Calculated properties

The (100) surface plane of Zr3SnN (Cmcm) (film thickness 5.1 Å) was studied in PBEsol, where its surface energy γ equals 2.05 J/m^2.